## the gas-phase ion-pair formation e⁻ + ClCO → CCl⁺ + O⁻ + e⁻
B2GP-PLYP-D3(BJ)//ωB97X-D3(BJ) results
remark: not checked against measurements
thermodynamic energy threshold E_thr at 0 K: 14.74 eV

## the gas-phase dissociative electron attachment e⁻ + SiF3(NCO) → SiF2(NCO)⁻ + F
B2GP-PLYP-D3(BJ)//ωB97X-D3(BJ) results
remark: not checked against measurements
thermodynamic energy threshold E_thr at 0 K: 4.44 eV

## gas-phase dissociative electron attachment e⁻ + GeEtCl → GeCl⁻ + C2H5
r²SCAN-D4//ωB97X-D3(BJ) results
remark: not checked against measurements
thermodynamic energy threshold E_thr at 0 K: 0.93 eV

## the gas-phase dissociative ionization e⁻ + AlH2(hmds) → AlH(hmds)⁺ (rearranged) + H + 2 e⁻, hmds: bis(trimethylsilyl)amido
PBE0-D3(BJ)//ωB97X-D3(BJ) results
remark: not checked against measurements
thermodynamic energy threshold E_thr at 0 K: 8.99 eV